First-principles data

At the r2SCAN+D3(BJ) level, Cs2AgAuO2 (space group Amm2, orthorhombic) (superlattice with a 2 + 2 repeat) shows a mean electron mass of 0.95 electron masses.
At the DFT (PBEsol) level, ordered Al0.5Ga0.5N (space group P3m1, trigonal) (superlattice with a 1 + 1 repeat) shows a mean electron mass of 0.22 electron masses.